Crystal & System & Theory & Remark & Initial-state O 1s binding-energy shift (relative to its element's mean in the defect-free film) [eV] & Initial-state O 1s binding-energy shift (relative to the same atom without the defect) [eV] \\
\hline
low-density non-crystalline InGaZnO$_{4}$ (mass density 4.75 g/cm³) & O atom (bonded to 1 In and 3 Zn; 3.55 Å from the defect) at interstitial H (charge -1; as H on metal; nearest metals Ga at 1.7 Å, Zn at 1.7 Å, Zn at 3.4 Å, In at 3.6 Å and Zn at 3.6 Å) & DFT-r2SCAN & not checked against measurements; a learned potential made the glass; usually not the lowest form at this charge; without the cell's charged background, about 0.2 eV higher per unit of positive charge; with the core hole its sign may differ & 0.67 & -0.09 \\